Calculated properties

amorphous indium gallium zinc oxide with an atomic ratio of In:Ga:Zn = 10:1:1, In atom (bonded to 5 O; 3.32 Å from the defect) at interstitial H (charge -1; as H on metal; nearest metals Ga at 1.6 Å, In at 2.9 Å, In at 3.1 Å, Zn at 3.2 Å and In at 3.3 Å) | LAK on r²SCAN geometries (remark: such values missed their lab check, which had only other elements; a learned potential made the glass; the structure isn't a minimum in HSE06; usually not the lowest form at this charge) | C_Q (e²qQ/h) of ¹¹⁵In: 298 MHz
gaseous Si(NMe2)3(OiPr), name: tris(dimethylamino)(isopropoxy)silane | G0W0@ωB97X-D3(BJ)//ωB97X-D3(BJ) (remark: not checked against measurements) | ionization energy of occupied level 24, counted from the highest, degenerate levels grouped: 30.6 eV
bilayer of GaSe-type In2SeTe (Se-In-In-Te from the bottom) in AbbA CaaC stacking, sites lettered from the bottom, anions in capitals | optB86b-vdW (remark: not checked against measurements) | VBM relative to the vacuum level above: -5.248 eV | conduction band edge with respect to the vacuum level above the slab: -4.462 eV
α-cristobalite SiO2(101) surface with 4.9 single silanol groups per nm², C atom (in a molecule with no bond to the surface; bonded to 3 H and C) of intact adsorbed (1,3-cyclohexadiene)(methylcyclopentadienyl)iridium, coverage 0.61 per nm² | PBEsol ΔSCF on r²SCAN+rVV10 geometries (remark: not checked against measurements) | core-level C 1s binding-energy shift (relative to C bonded to 3 H and C in gaseous Ir(MeCp)(chd)): -0.32 eV
amorphous indium gallium zinc oxide with an atomic ratio of In:Ga:Zn = 2:1:3, O atom (neighbours Zn at 1.89 Å (which has 5 O), Ga at 1.92 Å (4 O), Zn at 1.97 Å (4 O), In at 2.45 Å (6 O); 3.93 Å from the defect) at an O vacancy (charge +2; the missing O was bonded to 2 In, 1 Ga and 1 Zn; nearest metals In at 2.2 Å, Ga at 2.3 Å, In at 2.3 Å, Zn at 2.9 Å and Zn at 3.4 Å) | LAK with a full core hole on r²SCAN geometries (remark: such values missed their lab check; a learned potential made the glass; includes a lasting rearrangement of the glass) | O K-edge XAS onset shift vs. the same atom in the defect-free structure: -0.04 eV | E_centroid(with defect) − E_centroid(without defect) for the same atom's O K-edge absorption: 0.13 eV
zinc-blende SiC, gold dopant on a silicon site, 3C polytype, charge +1, spin 1, about C1 symmetry, nucleus: C with 3 Si at 1.86 to 1.90 Å and 1 Au at 2.10 Å, 3.46 Å from the atom with the most spin | HSE06 hybrid DFT (remark: the ground state is unsure) | ¹³C Fermi contact term a: 12.6 MHz | b(¹³C) (where A∥ = a + 2b): 12.9 MHz | spin density integrated over the atom's Voronoi cell: 0.293 electrons | l = 0 projected spin population in the atom's PAW sphere: 0.009 electrons | N_p↑ − N_p↓ in the atom's PAW sphere: 0.156 electrons
InF3(01-12), ligand transfer F* + HCOOH → HCOO* + HF, which hands HCOO to a top In atom (originally bonded to 6 F), 1.17 nm² cell | rev-vdW-DF2//r²SCAN+rVV10 (remark: r2SCAN+rVV10 missed its lab check on barriers; a lower path may exist; the barrier may be largely the molecule's release from another site; the product has a lower form) | max_(i<j) (E_j − E_i) along the reaction path, including desorption: 1.12 eV
surface reaction Rh(cyclo[CCHCHCHCH])(cod)(ads) → Rh(cod)(ads) + cyclo[CCHCHCHCH](ads) on Rh(211), cod: 1,5-cyclooctadiene | harmonic transition-state theory on r²SCAN+rVV10//rev-vdW-DF2 (remark: the same calculation in rev-vdW-DF2 missed its lab check on barriers; an adsorbate's ring lies on the surface, and has nearly left its metal; no saddle, and the path may rise further; the slab's lower magnetic state isn't used) | log10 of the rate constant of the forward reaction in s⁻¹ at 200 °C: 7.4 | log10 of the rate constant of the forward reaction in s⁻¹ at 300 °C: 8.4 | log10 of the rate constant of the forward reaction in s⁻¹ at 400 °C: 9.1
Ga2O3 glass, reaction Ga-O + NH3 → Ga-NH2 + H-O of one molecule with one Ga-O bond, at one 1.79 Å bond picked for a low transition state and for a low product, with the attacked Ga bonded to 4 O, and the leaving O to 2 Ga at an angle of 103° to the bond, with the molecule beside it, before it reacts | r²SCAN+rVV10 (remark: a learned potential made the glass; other bonds change too) | net atomic charge on the attacked Ga (Bader): 1.94 e | AIM charge on the departing oxygen atom: -1.30 e | net Bader charge on the reacting molecule's N: -1.31 e | q_Bader(transferred H): 0.53 e
fcc Cu Σ5(210)[001] symmetric tilt grain boundary with substitutional Se, one Se atom per 0.14 nm² of boundary, pulled along its normal at 0 K with the lateral lattice held, 30-site bicrystal 3.6 Å across at its narrowest with boundaries 12 Å apart, strain counted from the clean bicrystal's length, tension positive | RPBE (remark: not fully relaxed; a rearranged structure's, as it has already given way in part) | normal stress at 9.75% strain: 1.8 GPa | normal stress at 10.5% strain: 1.2 GPa | normal stress at 12% strain: 2.3 GPa | normal stress at 18% strain: 1.6 GPa
hydroxylated α-Al2O3(0001) (15.3 bridging OH nm⁻²), reaction O-H* + (O)2SiH2* → (O)3SiH* + H2 (later ligand exchange; following O-H* + SiH2Cl2 → O-SiH2Cl* + HCl and then O-H* + O-SiH2Cl* → (O)2SiH2* + HCl; the grafted Si is bonded to two O of the surface), 1.37 nm² cell | r²SCAN+rVV10 | Si–O interatomic distance for the new bond in the product structure: 1.64 angstrom
trigonal Ta2N [P-31m, No. 162], potassium dopant on a tantalum site, rich limits set by the pure elements or spontaneous vacancies, ignoring other compounds | RPBE on r²SCAN geometries (remark: not checked against measurements) | solution energy of K under Ta-rich conditions, relative to bulk K: 5.44 eV | solution energy of K under N-rich conditions, relative to bulk K: 4.26 eV
formation of HCO* and OH* from HCOOH* on molybdenum (321) precovered with (CH3)3CN at an areal density of 3.0 × 10¹⁴ cm⁻², 1.67 nm² cell | harmonic transition-state theory on r²SCAN+rVV10//rev-vdW-DF2 (remark: the same calculation in rev-vdW-DF2 missed its lab check on clean surfaces' barriers; the layer has a lower arrangement that the search missed; counts from the reactant's rearranged layer; the top may be too high, as its layer is in a higher form than the reactant's; the search may have missed a lower arrangement of the layer; any barrier to entering the layer is left out) | log10 of the reactive uptake coefficient at 300 °C, excluding site blocking by the layer: 0.0
amorphous indium gallium zinc oxide with an atomic ratio of In:Ga:Zn = 2:3:1, O atom (bonded to 2 Ga and 1 Zn at 1.84 to 2.01 Å), defect-free, quenched sample 3 | r²SCAN with semicore states (remark: such values missed their lab check; a learned potential made the glass) | ¹⁷O quadrupole coupling C_Q (eQV_zz/h): 4.72 MHz
an O vacancy near the interface of amorphous La2O3 on amorphous SiO2, 6.0 Å into the amorphous SiO2 from interface 1 | HSE06 hybrid DFT (remark: one site in one model; shallow levels aren't counted) | most stable defect charge state with the Fermi energy at the amorphous La2O3 valence-band edge: 2 e | stable charge q with the Fermi energy at the amorphous La2O3 conduction-band edge: 0.00 e
regular Si atom (as a self-trapping site) near the interface of HfO2/SiO2 on Si(110), 1.6 Å into the amorphous SiO2 from interface 3, the second interface of SiO2 with HfO2, at a site bonded to 4 O | HSE06 hybrid DFT (remark: one site in one model; shallow levels aren't counted) | stable charge state throughout the Si band gap: 0.00 e